{"formula": "amorphous GeO2 network", "case": "reaction Ge-O + HBr → Ge-Br + H-O of one molecule with one Ge-O bond, at one 1.75 Å bond picked as typical, with the attacked Ge bonded to 4 O, and the leaving O to 2 Ge at an angle of 135° to the bond, with the molecule beside it, before it reacts", "xc": "r2SCAN+rVV10", "remark": "a learned potential made the glass", "q_Bader(attacked Ge) [e]": 2.53, "q_Bader(leaving O) [e]": -1.27, "Bader charge on the Br atom of the molecule [e]": -0.13, "net atomic charge of the transferred H from Bader analysis [e]": 0.17}
{"formula": "amorphous GeS2 network", "case": "reaction Ge-S + HCl → Ge-Cl + H-S of one molecule with one Ge-S bond, at one 2.34 Å bond picked for a low transition state, with the attacked Ge bonded to 2 S, and the leaving S to 2 Ge at an angle of 83° to the bond, with the molecule beside it, before it reacts", "xc": "r2SCAN+rVV10", "remark": "a learned potential made the glass", "q_Bader(attacked Ge) [e]": 0.90, "q_Bader(leaving S) [e]": -0.76, "Bader charge on the Cl atom of the molecule [e]": -0.39, "net atomic charge of the transferred H from Bader analysis [e]": 0.33}